DFT results

According to HSE06, selenium replacing carbon in 4H-silicon carbide (C(h) site, total magnetization 0 μ_B (q = +2) and 1 μ_B (q = +1)) (remark: such energies were too low in their lab check) has a vertical optical transition energy for electron ionization at q = +1 of 1.25 eV and a vertical transition energy for radiative hole capture, initial charge state +1 of 1.89 eV.